Computed values

Crystal; System; Theory; Remark; Bader charge of O (ground state) [e]; Bader charge of O (with the core hole, counting its charge) [e]
hydroxylated monoclinic ZrO2(-111), with 4.5 bridging OH per nm²; "surface O atom (bonded to Zr, and to Zr of the adsorbate; accepting an H bond from O; 0.4 Å above the adsorbate-free surface's top heavy atom) beside the adsorbed product of the step O-Zr(NEtMe)3* + H2O → O-Zr(NEtMe)2(OH)* + HNEtMe (earlier: Zr(NEtMe)4 binds at O-H and loses NEtMe as HNEtMe), coverage 0.75 per nm²"; r2SCAN on r2SCAN+rVV10 geometries; the product may have lower forms; -1.24; -0.77